First-principles data

MgZnO2 [Pmc21], Sc on Mg's site, an ordered alloy by r²SCAN with HSE06 band edges (remark: a further charge may be stable; this method missed its lab check) -> maximum stable charge state, q$_{max}$ 1 e, lower end of the stable charge-state range 0.00 e
gaseous Si(SiMe3)F3 by PBE0-D3(BJ) -> permanent electric dipole moment 3.48 D, orbital energy of the HOMO -8.37 eV, calculated ΔE$_{HOMO}$-LUMO 8.00 eV, zero-point correction 317.7 kJ mol⁻¹, standard molar entropy at 298 K 442 J/(mol K), harmonic frequency of the strongest IR band 930 1/cm
polar orthorhombic ZrO$_{2}$ (space group 29) with cation-site Ga at 6.25% and compensating O vacancies on 1.56% of the O sublattice, (111) film, 0% biaxial strain, Zr$_{30}$Ga$_{2}$O$_{63}$ SQS cell, single domain, axis 1 = long axis, axis 3 ∥ P (fluorite reference) by r²SCAN+rVV10 (remark: not checked against measurements) -> stiffness coefficient C11 321 GPa, stiffness coefficient C22 379 GPa, stiffness coefficient C33 387 GPa, stiffness coefficient C23 130 GPa, stiffness coefficient C13 102 GPa, stiffness coefficient C12 128 GPa
isolated slab with 6 metal-atom layers built from bulk P21/c Hf$_{0.5}$Zr$_{0.5}$O$_{2}$ in the (100) orientation, alternately stacked Hf and Zr planes, 2 F replacing one O at a coverage of 2 substitution(s) per 27 Å² cell on each face by r²SCAN+rVV10 (remark: not checked against measurements) -> specific surface energy (mean of both faces, relative to the crystal and free HF and H2O at 0 K) -0.86 J m-2, E$_{rel}$ w.r.t. bulk monoclinic P21/c, HF(g) and H$_{2}$O(g) at 0 K -245.1 meV per cation, ΔE per O → 2 F exchange vs. the bare slab (HF in, H$_{2}$O out, negative if favorable) -2.503 eV, abs. face-to-face vacuum-level offset 0.00 eV, shift in bulk-based ionization potential from the bare-slab value (averaged over both surfaces) -0.19 eV
the gas-phase reaction GeBr4 + HF → GeFBr3 + HBr by PBE0-D3(BJ) -> molar enthalpy of reaction, Δ_rH_m, at 298 K 23.0 kJ mol⁻¹, ΔS$_{rxn}$ at 298 K and 1 bar 17 J/(mol K)
F–Re pair (neutral atoms, isolated), lowest electronic state found, unrestricted calculation by scalar-relativistic MP2 (remark: unlike r2SCAN's) -> twice the total spin projection (2S_z) at 1.4 Å 0.00
gaseous WMe4⁻, doublet, anion of: tetramethyltungsten by ωB97M-V//ωB97X-D3(BJ) -> E$_{el}$(quartet) − E$_{el}$(doublet) 0.30 eV
Cu$_{2}$O(100) with 5.6 bridging OH per 100 Å² (model for the native oxide on copper), reaction O-H* + HfCl4 → O-HfCl3* + HCl at a full inhibitor layer of acetic acid (bound by AcOH + OH* → C2H3O2* + H2O; 5.6 per nm²), less one molecule per cell,, 1.43 nm² periodic slab model by optB88-vdW//r²SCAN+rVV10 (remark: not checked against measurements) -> ΔE$_{r}$ for non-interacting reactants going to non-interacting products -1.00 eV
SiMe3(NEt2) adsorbed on bare Co(0001), coverage 0.68 × 10¹⁴ cm⁻², molecular state by r²SCAN+rVV10 (remark: at best metastable, as a reacted form is lower in r2SCAN+rVV10) -> net charge of the adsorbed species by Bader partitioning -0.01 e, adsorption-induced work function change -1.10 eV, adsorbate magnetic moment, Hirshfeld spin analysis, magnitude 0.04 μ_B
the product complex of the gas-phase silylation ScCp2Cl + SiH4 → Sc(SiH3)Cp2 + HCl, singlet by PBE0-D3(BJ)//ωB97X-D3(BJ) (remark: not checked against measurements) -> H − H(separated reactants) at 298 K 141.6 kJ mol⁻¹
amorphous Nb2O5, reaction Nb-O + H2O → Nb-OH + H-O of one molecule with one Nb-O bond, at one 1.86 Å bond picked for a low transition state and for a low product, with the attacked Nb bonded to 5 O, and the leaving O to 2 Nb at an angle of 110° to the bond, in the product by r²SCAN+rVV10 (remark: a learned potential made the glass; other bonds change too; the attacked bond doesn't fully break) -> r(Nb_attacked–O_leaving) 2.10 angstrom, Nb···O separation of the attacked centre and the guest molecule's O 2.06 angstrom, separation of the migrating hydrogen from the molecule-derived oxygen 3.43 angstrom, distance d(O–H) between the leaving and transferred atoms 0.97 angstrom
amorphous indium gallium zinc oxide with an atomic ratio of In:Ga:Zn = 1:3:2, Zn atom (bonded to 5 O at 1.97 to 2.21 Å), melt-quench model no. 7, without defects by HSE06 on r²SCAN geometries (remark: such values missed their lab check; a learned potential made the glass) -> QCC C_Q for Zn-67 24.7 MHz
β-Ga$_{2}$O$_{3}$, Li$_{\mathrm{Ga}}$, tetrahedrally coordinated Ga site, charge state -2, free-carrier scattering neglected, defect concentration 1 × 10²⁰ cm⁻³ by HSE06 (partly with r²SCAN force constants) + T-matrix and Boltzmann transport (remark: the same calculation in r2SCAN missed its lab check on dopants that give free carriers; the change in the bonds probably reaches beyond the atoms calculated; the longest shear waves are probably too slow) -> mean phonon-defect scattering rate at 1 THz (mass perturbation only) 0.059 ns⁻¹
gas-phase ligand exchange Ir(acac)(CO)2 + SiH(CH3)3 → IrH(CO)2 + Si(CH3)3(OC(CH3)(CHC(CH3)(O))), acac: acetylacetonate by PBE0-D3(BJ)//ωB97X-D3(BJ) (remark: not checked against measurements) -> H(products) − H(reactants) at 298 K 135.6 kJ mol⁻¹
baddeleyite-type HfO$_{2}$, H$_{\mathrm{i}}$-Sc$_{\mathrm{Hf}}$ complex, spin state with total moment 1 μB for defect charge -1 and 0 μB for defect charge -2 by HSE06 (remark: one charge is never the lowest (negative U); the pair isn't bound at some charges) -> double acceptor level (2-/-) above E$_{v}$ 3.07 eV, double acceptor level (2-/-) below E$_{c}$ 2.65 eV
HfF$_{4}$ in the amorphous phase, reaction HfBr3* + F* + HBr(g) → HfBr4* + HF(g) at a top Hf atom (originally bonded to 6 F), in-plane supercell area: 1.39 nm2 by ωB97M-V//r²SCAN+rVV10 (remark: not checked against measurements; a state may be metastable; one site of one small amorphous model) -> reaction energy ΔE for taking up the ligand 0.87 eV
Al1 C1 Ti2 [P6$_{3}$/mmc, #194], one H atom captured by the Al monovacancy by r²SCAN+rVV10 on rescaled r²SCAN geometries (remark: not checked against measurements) -> common logarithm of the vacancy content per matrix atom that puts half of the H in H–vacancy complexes at 100 °C -11.0, common logarithm of the vacancy content per matrix atom that puts half of the H in H–vacancy complexes at 400 °C -6.3, common logarithm of the vacancy content per matrix atom that puts half of the H in H–vacancy complexes at 800 °C -4.0
clean TiN (100) facet, bis(ethylcyclopentadienyl)ruthenium adsorbed on a full inhibitor layer of acetic acid (bound by AcOH → C2H3O2* + ½ H2; 5.6 per nm²), less one molecule per cell,, 1.78 nm² periodic slab model by transition-state theory on rev-vdW-DF2//r²SCAN+rVV10 (remark: not checked against measurements; its electronic state is in doubt; with estimated vibrations) -> Arrhenius desorption activation energy of the intact molecule at 250 °C 0.94 eV, 150 °C rate constant for desorption as the intact molecule, as log10(k/s⁻¹) 7.0, 250 °C rate constant for desorption as the intact molecule, as log10(k/s⁻¹) 9.2, 350 °C rate constant for desorption as the intact molecule, as log10(k/s⁻¹) 10.6
tetragonal ZrO$_{2}$, Ce$_{\mathrm{Zr}}$, dopant-favourable growth limit, (Δμ_Ce, Δμ_Zr) = (-4.6, -4.59) eV with respect to the elements by r²SCAN with HSE06 band edges (remark: not checked against measurements) -> formation energy E$_{f}$ of the defect with charge +2 for a Fermi level at the top of the valence band -1.78 eV, formation energy E$_{f}$ of the defect with charge 0 for a Fermi level at the top of the valence band 0.51 eV, formation energy E$_{f}$ of the defect with charge -1 for a Fermi level at the top of the valence band 4.50 eV, formation energy for E$_{F}$ in the middle of the band gap 0.51 eV
SiH3(NEt2) adsorbed on bare Rh(111), coverage 1.01 per nm², reacted: split into SiC4H10N (on Rh) and 3 × H (on Rh), 3 Si-H bonds opened by vdW-DF2 -> shortest bond from adsorbate Si to surface Rh 2.32 angstrom
β-Si$_{3}$N$_{4}$ [P6$_{3}$/m, #176], silicon vacancies, -4 charge state, 1 × 10²⁰ defects per cm³, excluding phonon scattering by free carriers by r²SCAN + T-matrix and Boltzmann transport (remark: this method missed its lab check on dopants that give free carriers; the defect's scattering is probably a little low; this method makes the pure crystal's conductivity far too high; a lower structure may have been missed; this charge state may not be the stable one) -> in-plane (⊥ c) lattice thermal conductivity at 300 K 68.4 W/m-K, lattice thermal conductivity along the c axis at 300 K 115 W/m-K
gaseous aluminium triiodide (AlI3), I atom (bonded to Al; one of 3 alike), isolated molecule by r²SCAN on r²SCAN+rVV10 geometries -> I Bader charge (ground state) -0.69 e, net Bader charge of the core-ionized iodine atom, core-hole charge included 0.07 e
a-InGaZnO$_{4}$ obtained at a quenching rate of 3 K ps⁻¹, O atom (bonded to 2 In and 1 Ga; 2.72 Å from the defect) at an O vacancy (charge 0; the missing O was bonded to 1 Ga and 2 Zn; nearest metals Ga at 1.4 Å, Zn at 1.8 Å, Zn at 1.9 Å, Ga at 2.9 Å and Ga at 3.0 Å) by HSE06 on r²SCAN geometries (remark: such values missed their lab check; a learned potential made the glass) -> NQCC C_Q for ¹⁷O 4.50 MHz
one Ni atom on a free-standing octahedral (1T) TiS$_{2}$ monolayer missing one S atom from the upper face and a nearest S atom from the lower face by r²SCAN+rVV10 (remark: this method missed its lab check; includes a lasting relaxation of the sheet; the empty opening is metastable) -> E$_{sheet}$ + E$_{free}$ atom − E$_{sheet}$+atom at the most stable site 4.86 eV, penetration transition-state energy vs. free atom -3.11 eV, E$_{f}$ at the lowest-energy site (μ_Ni = bulk Ni) -0.01 eV, transition-state energy of through-layer migration, bulk nickel as reference 1.74 eV, relative energy of the deepest site (zero: adatom on pristine sheet) -0.24 eV, energy of the penetration transition state referenced to the adatom on the pristine sheet 1.52 eV